Calculated properties

With HSE06, we obtain for Re substituting for Si in β-MoSi2 (space group P6222) (1 in 18) a substitution energy E_sub of 3.64 eV.
Calculations on a palladium substitutional on copper (Pd_Cu) (next to 5 In and 9 Ni) in trigonal Ni5Cu3In4 intermetallic (space group No. 156) (on 1 of 9 sublattice sites) with r2SCAN yield a substitution energy E_sub of -0.63 eV.
Calculations on a sulfur substitutional on arsenic (S_As) (site 2 of 5) in monoclinic Ga2Al4As5Sb (space group No. 8) (on 1 of 15 sublattice sites) with HSE06 (remark: doubtful: it includes the strain energy of another functional's geometry) yield a substitution energy E_sub of 0.70 eV.
With MACE-MPA-0 (machine-learned potential), we obtain for a sodium substitutional on zirconium (Na_Zr) (13-fold site) in hexagonal Zr6CoSn2 intermetallic (space group No. 189) (on 1 of 18 sublattice sites) a substitution energy E_sub of 1.73 eV.
Calculations on a cadmium substitutional on silver (Cd_Ag) (next to 8 Ag and 4 Sn) in orthorhombic Ag7In2Ga2Sn intermetallic (space group No. 65) (on 1 of 14 sublattice sites) with r2SCAN yield a substitution energy E_sub of 0.08 eV.
Calculations on an indium substitutional on gallium (In_Ga) in orthorhombic YRhGa intermetallic (space group No. 62) (on 1 of 8 sublattice sites) with PET-OMAD-S (machine-learned potential) yield a substitution energy E_sub of 0.55 eV.
Calculations on a scandium substitutional on titanium (Sc_Ti) in tetragonal Ti2FePt intermetallic (space group No. 123) (on 1 of 16 sublattice sites) with HSE06 (remark: doubtful: it includes the strain energy of another functional's geometry) yield a substitution energy E_sub of -0.03 eV.
Calculations on a silicon substitutional on aluminum (Si_Al) (5-fold site) in monoclinic La2Ag2Al3 intermetallic (space group No. 12) (on 1 of 12 sublattice sites) with SevenNet-l3i5 (machine-learned potential) yield a substitution energy E_sub of -0.10 eV.
Calculations on a tin substitutional on aluminum (Sn_Al) (14-fold site) in monoclinic LuMn4Al8 intermetallic (space group No. 12) (on 1 of 16 sublattice sites) with HSE06 (remark: doubtful: the cell isn't fully relaxed) yield a substitution energy E_sub of 0.64 eV.
Calculations on a potassium substitutional on lanthanum (K_La) (site 1 of 2) in monoclinic La6Sb5Se (space group No. 12) (on 1 of 18 sublattice sites) with PET-MAD-S 1.6 (machine-learned potential) yield a substitution energy E_sub of 2.19 eV.
With PBEsol, we obtain for a gold substitutional on palladium (Au_Pd) in rhombohedral rhodium palladium arsenide (RhPd3As8) (space group No. 148) (on 1 of 6 sublattice sites) a substitution energy E_sub of 0.68 eV.
With MACE-MPA-0 (machine-learned potential), we obtain for Re substituting for Pt (10-fold site) in Pt3Ge2 (space group Cmcm) (1 in 18) a substitution energy E_sub of 1.64 eV.
Calculations on Ca substituting for Sr (4-fold site) in SrHfO3 (space group Cmcm) (1 in 8) with PET-OMat-S+D3(BJ) (machine-learned potential) yield a substitution energy E_sub of 0.12 eV.
Calculations on a hafnium substitutional on yttrium (Hf_Y) in cubic Y2PdGa intermetallic (space group No. 225) (on 1 of 16 sublattice sites) with PBEsol yield a substitution energy E_sub of 0.43 eV.
Calculations on a tungsten substitutional on gold (W_Au) in tetragonal TiAu2 intermetallic (space group No. 139) (on 1 of 18 sublattice sites) with PBEsol yield a substitution energy E_sub of 1.60 eV.
Calculations on a nitrogen substitutional on oxygen (N_O) (site 1 of 4) in orthorhombic magnesium tungsten oxide (MgW2O6) (space group No. 31) (on 1 of 24 sublattice sites) with N12 (remark: doubtful: it includes the strain energy of another functional's geometry) yield a substitution energy E_sub of 2.52 eV.
With GAM, we obtain for a vanadium substitutional on magnesium in layered hexagonal MgMoN2 (on 1 of 8 sublattice sites) a substitution energy E_sub of 1.60 eV.
Calculations on a mercury substitutional on aluminum (Hg_Al) in cubic WAl12 intermetallic (space group No. 204) (on 1 of 24 sublattice sites) with r2SCAN+SOC yield a substitution energy E_sub of 0.73 eV.
With optB88-vdW, we obtain for a lithium substitutional on molybdenum (Li_Mo) in molybdenite (MoS2) (space group No. 194) (on 1 of 8 sublattice sites) (remark: doubtful: it includes the strain energy of another functional's geometry) a substitution energy E_sub of 4.13 eV.
Calculations on a scandium substitutional on tungsten (Sc_W) in epsilon-W2C (on 1 of 18 sublattice sites) with r2SCAN+SOC yield a substitution energy E_sub of -1.77 eV.
With HSE06, we obtain for an arsenic substitutional on bismuth (As_Bi) (next to 1 Sb and 5 Se) in monoclinic Bi3SbSe3 (space group No. 11) (on 1 of 12 sublattice sites) (remark: doubtful: it includes the strain energy of another functional's geometry) a substitution energy E_sub of 0.50 eV.
With HSE06, we obtain for a tungsten substitutional on vanadium (W_V) (site 1 of 2) in rhombohedral tantalum niobium vanadium oxide (TaNbV2O6) (space group No. 146) (on 1 of 8 sublattice sites) (remark: doubtful: it includes the strain energy of another functional's geometry) a substitution energy E_sub of 3.42 eV.
Calculations on a chromium substitutional on molybdenum (Cr_Mo) in orthorhombic calcium molybdenum oxide (CaMo2O4) (space group No. 74) (on 1 of 8 sublattice sites) with r2SCAN+rVV10 yield a substitution energy E_sub of -1.56 eV.
Calculations on an indium substitutional on germanium (In_Ge) (site 1 of 2) in tetragonal ordered Ge0.25Si0.75 (space group No. 115) (on 1 of 12 sublattice sites) with mBEEF (remark: doubtful: it includes the strain energy of another functional's geometry) yield a substitution energy E_sub of 1.48 eV.
Calculations on a chlorine substitutional on nitrogen (Cl_N) in indium nitride (InN) (on 1 of 18 sublattice sites) with r2SCAN+D3(BJ)+SOC (remark: doubtful: it includes the strain energy of another functional's geometry) yield a substitution energy E_sub of 0.79 eV.
With r2SCAN, we obtain for Sr substituting for Ba (site 2 of 2) in Ba2BiNbO6 (space group C2/c) (1 in 8) (remark: doubtful: it includes the strain energy of another functional's geometry) a substitution energy E_sub of 0.14 eV.
Calculations on a sulfur substitutional on selenium (S_Se) (next to 1 Ir and 2 Sn) in monoclinic iridium tin selenide (IrSnSe4) (space group No. 12) (on 1 of 24 sublattice sites) with HSE06+D3(BJ) (remark: doubtful: it includes the strain energy of another functional's geometry) yield a substitution energy E_sub of -0.22 eV.
With SevenNet-0 (machine-learned potential), we obtain for a palladium substitutional on cobalt (Pd_Co) in tetragonal cobalt silicide (CoSi4) (space group No. 139) (on 1 of 5 sublattice sites) a substitution energy E_sub of 0.60 eV.
Calculations on a cobalt substitutional on copper (Co_Cu) (site 1 of 4) in trigonal Mg3ZrCu8 intermetallic (space group No. 156) (on 1 of 24 sublattice sites) with HSE06 yield a substitution energy E_sub of 0.18 eV.
With PBEsol, we obtain for a copper substitutional on chromium (Cu_Cr) (site 3 of 3) in orthorhombic Cr5MnRh6 intermetallic (space group No. 65) (on 1 of 15 sublattice sites) (remark: not the ground state; doubtful) a substitution energy E_sub of 0.05 eV.
With r2SCAN+SOC, we obtain for a zirconium substitutional on yttrium (Zr_Y) in orthorhombic yttrium nickel boride (YNi5B2) (space group No. 71) (on 1 of 4 sublattice sites) a substitution energy E_sub of -0.05 eV.
Calculations on an iodine substitutional on chlorine (I_Cl) in tetragonal BaBi4O6Cl2 (space group No. 139) (on 1 of 4 sublattice sites) with PET-OMAD-S (machine-learned potential) (remark: doubtful: it includes the strain energy of another functional's geometry) yield a substitution energy E_sub of 0.69 eV.